Calculated properties

| compound | symmetry | system | method | remark | result |
|---|---|---|---|---|---|
| gaseous AuMe3(PH3) | - | - | ωB97M-V//PBE0-D3(BJ) | - | ground-state multiplicity 1 |
| chlorinated monoclinic HfO2(-111), with 2.3 terminal Cl and 6.9 bridging Cl per nm² | - | surface Hf atom (bonded to 6 O and Cl; 2.9 Å below the surface's top heavy atom; one of 3 alike) | r2SCAN+rVV10 | - | min. Hf-O bond distance 2.04 angstrom; d$_{max}$(Hf–O) 2.21 angstrom; Hf-Cl bond distance 2.57 angstrom |
| the gas-phase reaction RhCl3 → RhCl2 + Cl | - | - | a collision-limit estimate on CCSD(T)//PBE0-D3(BJ) | not checked against measurements; a ground state's spin is unsure; the program warned about an electronic state | upper-limit estimate of log10(k$_{∞}$ / s⁻¹) at T = 200 °C -10.8; upper-limit estimate of log10(k$_{∞}$ / s⁻¹) at T = 300 °C -6.1; upper-limit estimate of log10(k$_{∞}$ / s⁻¹) at T = 400 °C -2.8 |
| gaseous HfF3(SMe2) | - | name: (dimethyl sulfide)trifluorohafnium | ωB97M-V//ωB97X-D3(BJ) | not checked against measurements | adiabatic electron affinity (AEA) with the anion as a loose complex of fragments 0.83 eV |
| a-SiN:H ([H] = 20 at.%, cell composition Si$_{44}$N$_{62}$H$_{26}$) | - | one NO molecule, at one cell's bottleneck, centred 1.8 Å from the nearest atom of the undisturbed glass, closest contact O to H 2.03 Å, at the transition state | r2SCAN+rVV10 | the glass is a bond-switching model; bonds of the glass change; the search can miss sites where the gas takes an electron or reacts; for the intact gas, which may also react with the glass; the gas reacts beyond the saddle | highest harmonic frequency of the guest (host atoms fixed) 1810 cm⁻¹; 2nd highest harmonic frequency of the guest (host atoms fixed) 380 cm⁻¹; 3rd largest harmonic wavenumber of the guest species with the host immobilized 320 cm⁻¹; rigid-host harmonic frequency ω of guest mode 4 (in descending order of frequency) 290 cm⁻¹; rigid-host harmonic frequency ω of guest mode 5 (in descending order of frequency) 220 cm⁻¹ |
| Si₂Ge-back-bonded Ge dangling bond near the interface of SiO$_{2}$ with strain-free Si$_{0.5}$Ge$_{0.5}$(001) | - | 0.5 Å into the Si0.5Ge0.5 from interface 2, total charge 0, reaction: Ge• + H2 → Ge-H + H | DFT-HSE06 | one path at one site in one model; the released atom ends up bonded, not free; the reactants have a lower arrangement; this method missed its lab check | relative energy of the initial state (zero: separated neutral dangling bond and H$_{2}$ gas molecule) 0.74 eV |
| wurtzite GaN co-doped with Li (12.5% of cation sites) and Nb (12.5% of cation sites) | - | stress-free, one quasi-random Ga36Li6Nb6N48 cell | DFT-r2SCAN | not checked against measurements | cell parameter a 3.253 angstrom; unit-cell parameter c 5.112 angstrom |
| monoclinic zirconium(IV) oxide | P2$_{1}$/c, monoclinic | germanium atom occupying a zirconium lattice site, with the pure elements as reservoirs | r2SCAN with HSE06 band edges | not checked against measurements | formation energy for E$_{F}$ in the middle of the band gap 7.09 eV; thermodynamically stable charge state at E$_{F}$ = E$_{VBM}$ + E$_{g}$/2 0.00 e |
| capacitor at V = 0 (film: wurtzite Al$_{0.67}$Sc$_{0.33}$N (0001), both electrodes: TiN (111) with Ti termination) | - | 8 cation planes thick, ordered alloy with zigzag chains of the rarer cation, rock-salt TiN strained to fit the film, abrupt single-domain model, with 1/3 N removed for each outermost cation at its top interface, polarized away from the top interface | r2SCAN+rVV10 | not checked against measurements | average out-of-plane polar displacement of cations relative to anions in the bulk 0.50 angstrom |
| the gas-phase dissociative electron attachment e⁻ + AlCl2(SH) → AlCl(SH) + Cl⁻ | - | - | B2GP-PLYP-D3(BJ)//ωB97X-D3(BJ) | not checked against measurements | thermodynamic threshold energy at 0 K 1.40 eV |
| reaction Ni(acac)2* + H* → Ni(acac)* + Hacac* on Ni/Si-terminated NiSi(111) | - | Hacac: acetylacetone (enol), acac: acetylacetonate | r2SCAN+rVV10//rev-vdW-DF2 | this method puts whole depositions too far uphill; an adsorbed state has a lower form, perhaps behind a barrier | ΔE$_{rxn}$ (species adsorbed separately) -1.61 eV |
| rutile titanium(IV) oxide | P4$_{2}$/mnm, tetragonal | aluminum atom occupying a titanium lattice site complexed with a missing oxygen atom, charge +2, spin 1/2, about C1 symmetry, nucleus: O with 2 Ti at 1.86 to 2.12 Å and 1 Al at 1.89 Å, 2.58 Å from the atom with the most spin | DFT-HSE06 | - | ¹⁷O HFC principal value A$_{ii}$ (lowest in magnitude) -2.98 MHz; principal component of A(¹⁷O) with the second-largest magnitude -3.09 MHz; oxygen-17 hyperfine interaction tensor eigenvalue farthest from zero -19.1 MHz; core correction A$_{1c}$ to the ¹⁷O Fermi-contact hyperfine coupling 4.22 MHz |
| atomic N adsorbed on Si(111), with one H on each top Si atom | - | coverage 0.87 per nm² | rev-vdW-DF2//r2SCAN+rVV10 | not checked against measurements; at best metastable, as a reacted form is lower in r2SCAN+rVV10; a bond of the surface opens | adsorption energy (negative if bound) -4.25 eV; adsorption energy with respect to 1/2 N$_{2}$(g) 0.91 eV |
| interstitial H in amorphous Ga-Zn oxide (Ga:Zn = 2:1) | - | 168-atom sample no. 7 | DFT-r2SCAN | a learned potential made the glass; not checked against measurements; the RPA puts such levels lower in energy | thermodynamic transition level (+1/-1) below E$_{C}$ (most favorable site per charge state, only hydride configurations at q = -1) -0.46 eV; E$_{C}$ − ε(+1/-1) with each charge state at its lowest-energy site -0.39 eV |
| Al(NMe2)3 adsorbed on TiN(111), with a full layer of NH in the places of the next N | - | coverage 1.08 per nm², intact | r2SCAN+rVV10 | an idealized termination | length of the shortest adsorbate-to-surface Al-N bond 1.96 angstrom; shortest donor-H-to-acceptor distance in N-H···N hydrogen bonds from the surface 1.72 angstrom; largest change in Al–N bond distance upon adsorption 0.109 angstrom; largest change in C–N bond distance upon adsorption 0.012 angstrom |
| MeSH adsorbed on W(110), with half a layer of O in threefold hollows (2×1) | - | coverage 0.88 per nm², intact | r2SCAN+rVV10 | at best metastable, as a reacted form is lower in r2SCAN+rVV10 | length of the shortest adsorbate-to-surface S-W bond 2.45 angstrom; largest change in S–H bond distance upon adsorption 0.020 angstrom; largest change in C–H bond distance upon adsorption 0.002 angstrom; largest change in S–C bond distance upon adsorption 0.001 angstrom |
| InGaZnO$_{4}$ in a low-density amorphous state at 5.53 g/cm³ | - | O atom (bonded to 1 In, 1 Ga and 2 Zn; 3.45 Å from the defect) at interstitial H (charge -1; as H on metal; nearest metals Zn at 1.6 Å, Zn at 2.0 Å, Zn at 2.6 Å, Ga at 3.1 Å and Ga at 3.2 Å) | DFT-r2SCAN | such values missed their lab check; a learned potential made the glass; usually not the lowest form at this charge | ¹⁷O NMR quadrupolar coupling parameter C_Q 3.79 MHz; EFG asymmetry parameter η 0.71 |
| electron-impact dissociative attachment of VF$_{3}$ gas forming VF$_{2}$ and F⁻ | - | - | B2GP-PLYP-D3(BJ)//ωB97X-D3(BJ) | not checked against measurements | thermodynamic threshold energy at 0 K 1.72 eV |
| gas-phase dissociative ionization e⁻ + CF3COMe → CH3C(O)CF2⁺ + F + 2 e⁻ | - | parent molecule: 1,1,1-trifluoroacetone | PBE0-D3(BJ)//ωB97X-D3(BJ) | - | thermodynamic threshold energy at 0 K 13.57 eV |
| gaseous Pt(CO)2(SMe2) | - | name: dicarbonyl(dimethyl sulfide)platinum | ωB97X-D3(BJ) | - | zero-point energy 2.554 eV |
| gas-phase reaction ZnMe(StBu) → ZnMe + StBu | - | - | a collision-limit estimate on ωB97M-V//PBE0-D3(BJ) | not checked against measurements | upper-limit estimate of log10(k$_{∞}$ / s⁻¹) at T = 200 °C -19.5; upper-limit estimate of log10(k$_{∞}$ / s⁻¹) at T = 300 °C -12.9; upper-limit estimate of log10(k$_{∞}$ / s⁻¹) at T = 400 °C -8.3 |
| gaseous TiCl2Br2 | - | name: dibromodichlorotitanium | ωB97X-D3(BJ) | - | net Hirshfeld charge on the Ti atom 0.36 e; charge on each chlorine atom by Hirshfeld partitioning -0.10 e; charge on each bromine atom by Hirshfeld partitioning -0.07 e |
| elementary step Al(CH$_{3}$)Cl$_{2}$* + * → Al(CH$_{3}$)Cl* + Cl* on Rh(111) | - | - | r2SCAN+rVV10//rev-vdW-DF2 | the same calculation in rev-vdW-DF2 missed its lab check; the slab's lower magnetic state isn't used | activation energy (E$_{a}$) relative to the adsorbed reactant state 0.06 eV; transition-state level on the energy profile, with the gas-phase reactant as zero -2.38 eV |
| diamond (carbon) | - | indium on a lattice site, charge +1, 2 unpaired electrons, no free-carrier scattering, 1e20 defects/cm³ | HSE06 (partly with r2SCAN force constants) + T-matrix and Boltzmann transport | the same calculation in r2SCAN missed its lab check on dopants that give free carriers; leaves out scattering by the defect's spin or reorientation; rough, as its spin state depends on the k-points | relative reduction in κ$_{ph}$ (300 K) 85 %; 1/κ$_{defective}$ − 1/κ$_{pristine}$ at 300 K 2.2 m K/kW |